Simulation summary

Calculations on a germanium substitutional on boron (GeB) in rhombohedral SrInB2O6 [R-3] (site fraction 1/8) with HSE06 (remark: doubtful: it includes the strain energy of another functional's geometry) yield an energy of substitution of 0.6 eV. With PBEsol, we obtain for a neutral gallium-on-indium antisite (GaIn) (site 2 of 5) in monoclinic In5Ga3P4As4 [Cm] (relative to the pure elements, supercell of 32 atoms) a defect formation energy of -0.2 eV. With PBEsol, we obtain for a nitrogen substitutional on oxygen (NO) in trigonal K2SO3 [P-3m1] (site fraction 1/18) an energy of substitution of 4.4 eV. Calculations on a cadmium substitutional on platinum (CdPt) (next to 3 Pt and 3 Te) in rhombohedral Pt2Te3 [R-3m] (site fraction 1/16) with rVV10 yield an energy of substitution of 0.9 eV. With HSE06, we obtain for monoclinic CoPdMnNi [C2/m] a density of states N(E) averaged over approximately EF ± 0.4 eV of 0.308 states/eV per atom, a spin polarization near EF of -29.71 % and a largest local magnetic moment (spin contribution) of 3.805 Bohr magnetons. With PBEsol, we obtain for tetragonal Pu2SOF2 [P-4m2] an enthalpy of mixing ΔH_mix from the P4/nmm end members PuOF and PuSF of 218.7 meV per atom. Calculations on Ni substituting for Ru in TaRuCu2 [I4/mmm] (1 in 9) with PBEsol yield a density of states N(E) averaged over approximately EF ± 0.4 eV of 0.379 states/eV per atom. With SCAN+rVV10, we obtain for orthorhombic TaSiGe [Fmm2] a calculated Eg of 0.0 eV. In experiments on TaSiGe (phase not stated), the band gap is 0 eV (metallic, no gap).